First-principles data

Nb2Se3S (P-6m2) was studied in r2SCAN+rVV10, where its Drude plasma frequency equals 1.48 eV, its r.m.s. Fermi speed equals 2.26 ×10⁵ m/s, its ρ·λ equals 61.9 ×10⁻¹⁶ Ω m², its minimum plasma energy ħω_p equals 1.06 eV, its ωp,max equals 1.66 eV and its resistivity scaling figure of merit ρλ for the best axis equals 48.7 ×10⁻¹⁶ Ω m².

Within DFT (r2SCAN), IrIn₂Sn intermetallic (Cmcm) is found to have a ⟨q_Bader⟩(Ir) of -1.28 e, a ⟨q_Bader⟩(In) of 0.37 e and a ⟨q_Bader⟩(Sn) of 0.54 e.

Mn₂GeSe₄ (I4̄) was studied in r2SCAN+rVV10, where its compression modulus equals 39 GPa.

Within DFT (r2SCAN), V₃Ru₄Cu intermetallic (R3̄m) is found to have a reflectance (λ = 450 nm) of 65 %, a reflectance (λ = 550 nm) of 66 %, a reflectance (λ = 633 nm) of 65 % and a reflectance (λ = 650 nm) of 65 %.

KMo3O6(PO4)2 (P21/m) was studied in r2SCAN+U shifted to the HSE06 gap, where its refractive index extrapolated to infinite wavelength equals 2.00, its ε∞ equals 3.99, its index of refraction at 589 nm equals 2.14, its zero-frequency electronic birefringence Δn(0) equals 0.184, its birefringence at a wavelength of 589 nm equals 0.367 and its photon energy hν at the 1 per micron onset of direct absorption equals 2.48 eV.

Within DFT (r2SCAN), SrCa₃Rh₈ intermetallic (R3m) is found to have a magnetic moment of 0.17 μB/atom.

Within DFT (r2SCAN), lanthanum iron copper silicide (La₃Fe₂Cu₂Si₄) (Immm) is found to have a magnetic moment of 0.00 μB/atom.

potassium iron fluoride (K₆FeF₁₂) (R3̄) was studied in r2SCAN+U, where its average Bader volume per K atom equals 19.4 Å³, its average Bader volume per Fe atom equals 7.3 Å³ and its average Bader volume per F atom equals 16.8 Å³.

RbEuBr3 (I4/mcm) was studied in r2SCAN+rVV10, where its calculated band gap equals 0.96 eV.

scandium tantalum tin carbide (Sc₂Ta₄Sn₃C₃) (C2/c) was studied in DFT (r2SCAN), where its electron occupation of the 3d subshell per scandium atom equals 2.0, its scandium 3d band centre (filled states only, Fermi level at zero) equals -2.88 eV, its electron occupation of the 5d subshell per tantalum atom equals 3.9, its tantalum 5d band centre (filled states only, Fermi level at zero) equals -3.46 eV, its electron occupation of the 5s subshell per tin atom equals 1.4 and its tin 5s band centre (filled states only, Fermi level at zero) equals -8.05 eV.

Within DFT (r2SCAN), La2Ni3IrGa4 (P-4m2) is found to have an enthalpy of formation of -0.63 eV/atom.

strontium tin sulfide (Sr₃SnS₄) (Pmm2) was studied in r2SCAN+rVV10, where its me* equals 0.31 m₀.

Within r2SCAN+rVV10, GaAtBr (P1) is found to have a distance to the convex hull of 14 meV/atom, a calculated density of 5.12 g/cm³ and a heat of formation with spin-orbit effects included of -0.514 eV/atom.

IrPd₃Ga₄ intermetallic (R3) was studied in DFT (r2SCAN), where its Ir 5d PDOS at EF (states/eV/Ir atom) equals 0.62, its Pd 4d PDOS at EF (states/eV/Pd atom) equals 0.23, its Ga 4s PDOS at EF (states/eV/Ga atom) equals 0.084 and its Ga 4p PDOS at EF (states/eV/Ga atom) equals 0.31.

IrPd₃In₄ intermetallic (P4/mmm) was studied in DFT (r2SCAN), where its (ρλ)_max (worst transport axis) equals 13.1 ×10⁻¹⁶ Ω m².

Within DFT (r2SCAN), RuAg₂Zn₅ intermetallic (I4/mmm) is found to have a density of states at the Fermi energy of 0.33 per eV per atom.

aluminum zirconium selenide (AlZr₄Se₈) (F4̄3m) was studied in DFT (r2SCAN), where its Al 3p PDOS at EF (states/eV/Al atom) equals 0.006, its Zr 4d PDOS at EF (states/eV/Zr atom) equals 1.02 and its Se 4p PDOS at EF (states/eV/Se atom) equals 0.081.

Gd₂GeBr₂ (P3̄m1) was studied in r2SCAN+rVV10 shifted to the HSE06 gap, where its RI at 589 nm (polarization ⊥ c) equals 2.04 and its refractive index at 589 nm for light polarized along c equals 3.27.

Li2CrO4 (R-3) was studied in r2SCAN shifted to the HSE06 gap, where its photon energy hν at the 1 per micron onset of direct absorption equals 4.44 eV, its calculated absorption onset relative to the band gap equals 0.04 eV, its photon energy hν at the 10 per micron onset of direct absorption equals 4.50 eV, its direct-transition absorption coefficient α(589 nm) equals 0.00 per μm and its ideal solar cell efficiency for a 0.5 μm thick absorber with direct absorption only equals 0.0 %.

Within DFT (r2SCAN), Zr6Ru5Zn (Immm) is found to have a CIELAB lightness of 76, a CIELAB a* of 2, a CIELAB yellow-blue coordinate b* of 2 and a metric chroma C*ab of 3.

Ca₂Pd₂AgIn₅ intermetallic (P4/mbm) was studied in DFT (r2SCAN), where its (ρλ)_max (worst transport axis) equals 18.3 ×10⁻¹⁶ Ω m².

Within DFT (r2SCAN), Ca6ZnIn (I4/mmm) is found to have a CIELAB lightness of 86, a CIELAB a* of 0.00, a CIELAB yellow-blue coordinate b* of 22 and a metric chroma C*ab of 22.

Within DFT (r2SCAN), manganese rhodium iridium sulfide (MnRh₂IrS₈) (P2/m) is found to have a volume of 15.7 A^3/atom.

Within DFT (r2SCAN), Hf3ZrN2 (C2/m) is found to have a ⟨q_Bader⟩(Hf) of 1.01 e, a ⟨q_Bader⟩(Zr) of 1.23 e and a ⟨q_Bader⟩(N) of -1.97 e.